Simulation summary

## hexagonal Na2LiSb (P63/mmc, hexagonal)
DFT (PBEsol) results
formation enthalpy: -0.50 eV atom⁻¹

## cubic ScTiMn4 (F-43m, cubic)
DFT (PBEsol) results
formation enthalpy: -0.23 eV atom⁻¹

## rhombohedral ordered Sc0.4In0.4Ga0.2N (R3m, rhombohedral)
DFT (PBEsol) results
formation enthalpy: -0.74 eV atom⁻¹

## rhombohedral MgY2SiO6 (R-3, rhombohedral)
r2SCAN meta-GGA results
formation enthalpy: -3.43 eV atom⁻¹

## rhombohedral RbSbTe2 (R3m, rhombohedral)
r2SCAN meta-GGA results
formation enthalpy: -0.60 eV atom⁻¹

## rhombohedral Sc2OSeF2 (R-3m, rhombohedral)
DFT (PBEsol) results
formation enthalpy: -3.14 eV atom⁻¹

## rhombohedral ScInSe2 (R-3m, rhombohedral)
r2SCAN meta-GGA results
formation enthalpy: -1.37 eV atom⁻¹

## cubic Y3ZrO (Pm-3m, cubic)
HSE06 hybrid DFT results
remark: doubtful: it includes the strain energy of another functional's geometry
formation enthalpy: -1.05 eV atom⁻¹

## tetragonal SbB3N4 (P-4m2, tetragonal)
BLYP results
remark: doubtful: it includes the strain energy of another functional's geometry
formation enthalpy: -0.42 eV atom⁻¹

## tetragonal WCu5Al4 (P4/mmm, tetragonal)
HSE06 hybrid DFT results
remark: doubtful: it includes the strain energy of another functional's geometry
formation enthalpy: -0.04 eV atom⁻¹

## monoclinic Ni2CuAl5 (Pm, monoclinic)
MACE-MPA-0 (machine-learned potential) results
formation enthalpy: -0.30 eV atom⁻¹

## orthorhombic Rh6Cu3Sn2Si (Immm, orthorhombic)
optPBE-vdW results
formation enthalpy: -0.36 eV atom⁻¹